Computed values

| compound | case | method | remark | result |
|---|---|---|---|---|
| reaction of HCl with GaCl$_{2}$(H$_{2}$O)–NH$_{2}$ (model compound for GaN) that cleaves the Ga–N linkage in aqueous solution | explicit solvation by 3 extra waters, 1 molar etchant in preassociated form, bond from metal to entering group formed first | r2SCAN-D4/SMD//B3LYP-D4 | this method missed its lab check; the change with temperature is unreliable; the metal has fewer neighbors than in many solids, so may react far more easily than its film; the metal may hold too few waters; ωB97M-V's barriers on metals are below measured ones | log10 of the Eyring rate per bond in s⁻¹ (80 °C, 1 mol/L of preassociated etchant) 6.7 |
| hydrolytic cleavage of the silicon–oxygen bond of the SiO$_{2}$ model compound Si(OH)$_{2}$F-OSi(OH)$_{3}$ by H2O in an aqueous medium | 1 extra explicit H2O, pure water, associative mechanism | PBE0-D3(BJ)/SMD//B3LYP-D4 | this method missed its lab check; the change with temperature is unreliable | log10 of the Eyring rate per bond in s⁻¹ (80 °C, in pure water) 0.3; log10 of the Eyring rate per bond in s⁻¹ (160 °C, in pure water) 0.9 |
| hydrolytic cleavage of the cadmium–sulfur bond of the CdS model compound Cd(OH)(H$_{2}$O)$_{2}$-SH by H2O in an aqueous medium | hydrolysis in pure H₂O, 3 explicit waters in addition to the reactants | ωB97M-V/C-PCM//B3LYP-D4 | this method missed its lab check; the change with temperature is unreliable; the metal has fewer neighbors than in many solids, so may react far more easily than its film; the metal may hold too few waters; ωB97M-V's barriers on metals are below measured ones | log10 of the Eyring rate per bond in s⁻¹ (80 °C, in pure water) 3.1; log10 of the Eyring rate per bond in s⁻¹ (160 °C, in pure water) 4.2 |
| the aqueous oxidation of the Ge-H bond of GeH3-H by ClO⁻ | 3 further explicit waters, etchant at 1 mol/L, one-step oxidation | PBE0-D3(BJ)/SMD//B3LYP-D4 | this method missed its lab check; the change with temperature is unreliable; B3LYP-D4 and ωB97M-V disagree, so the saddle may be misplaced; only the oxidant's O transfer was searched, and its Cl transfer may be much faster; ωB97M-V's barriers for Ge and SiGe are far above those from measured etch rates | log10 of the Eyring rate per bond in s⁻¹ (80 °C, 1 mol/L of etchant) -4.3 |
| the aqueous cleavage of the Hf-N bond of Hf(NH2)3-NHHf(NH2)3 (a cluster model of a nitrogen-rich nitride of Hf) by HF2⁻ | 3 further explicit waters, etchant at 1 mol/L, a path on which the metal first binds the new group | PBE0-D3(BJ)/SMD//B3LYP-D4 | this method missed its lab check; the change with temperature is unreliable; the metal has fewer neighbors than in many solids, so may react far more easily than its film; the metal may hold too few waters; ωB97M-V's barriers on metals are below measured ones; forms with a further bridge, which can be much lower, were left out | log10 of the Eyring rate per bond in s⁻¹ (80 °C, 1 mol/L of etchant) 6.6 |
| the aqueous cleavage of the Si-O bond of Si(CH2OH)(OH)2-OSiH3 (a cluster model of a low-k film or a silane's monolayer) by F⁻ | 3 further explicit waters, etchant at 1 mol/L, associative path | DLPNO-CCSD(T)/CBS//B3LYP-D4 plus ωB97M-V/SMD solvation | this method missed its lab check; the change with temperature is unreliable | log10 of the Eyring rate per bond in s⁻¹ (80 °C, 1 mol/L of etchant) 2.6 |
| reaction of Si(NHSiH$_{3}$)$_{2}$(OH)-NHSiH$_{3}$ (cluster model of silicon nitride) with acetic acid in water that cleaves the Si-N bond | with 3 extra explicit water molecules and 1 M etchant, via an associative route | r2SCAN-D4/SMD//B3LYP-D4 | this method missed its lab check; the change with temperature is unreliable; ωB97M-V's Si-N barriers are far below those from measured etch rates | log10 of the Eyring rate per bond in s⁻¹ (80 °C, 1 mol/L of etchant) 3.8 |
| cleavage of the Si–O bond in Si(CH$_{3}$)(OH)$_{2}$-OSi(OH)$_{3}$, a molecular model of low-k organosilicate glass, by the HF$_{2}$⁻ ion in water | with 3 extra explicit water molecules and 1 M etchant, via an associative route | ωB97M-V/C-PCM//B3LYP-D4 | this method missed its lab check | log10 of the Eyring rate per bond in s⁻¹ (25 °C, 1 mol/L of etchant) 3.7 |